formula; case; functional; remark; result
N2O adsorbed on bare Co(0001); coverage 1.19 per nm², intact; r²SCAN+rVV10; at best metastable, as a reacted form is lower in r2SCAN+rVV10; "slab deformation energy 0.48 eV; E_def(adsorbate) 4.27 eV; interaction energy between the deformed adsorbate and the deformed surface -5.66 eV; E_c^nl contribution to E_ads -0.27 eV; ΔZPVE upon adsorption -0.04 eV; largest harmonic wavenumber of the adsorbed species 1135 cm⁻¹"
Ca-alloyed SrHfO3 perovskite with 4 Ca on the Sr sublattice per 8 formula units; one stress-free SQS supercell, Pm symmetry, a_pc ≤ b_pc ≤ c_pc; DFT-LDA; "not checked against measurements; the perovskite cell's tilts and polarity may come from its cation order"; "mean octahedron–anion–octahedron bond angle 149.9 deg; largest departure of a unit-cell angle from 90° 1.2 deg"
heavily silicon-doped β-Ga2O3 (C2/m) with dopants occupying 4.17% of the gallium sites (1.6×10²¹ atoms/cm³); uncharged dopants in a regular array, each next to 4 oxygen atoms, r2SCAN lattice as before doping, mirror-only site symmetry, SOC ignored; TASK on r²SCAN geometries; the same calculation in HSE06 missed its lab check; "Fermi energy referenced to the VBM 5.282 eV; optical band gap widening 1.239 eV; optical effective mass of the conduction electrons 0.497 m_0; ħω_p 2.10 eV"
Mo adatom on free-standing monolayer phosphorene; -; r²SCAN+rVV10; "the same atoms are lower as another defect; not checked against measurements"; E^f[D^0] with bcc Mo as the Mo reservoir 2.86 eV